r²SCAN run on Ca12NaSbSn4Te18 (Cm, #8), (001) face finished: surface energy per unit area = 0.3 J m-2
r²SCAN run on CoOPt2 (C2/m, #12) finished: net magnetization = 0.0 Bohr magnetons per atom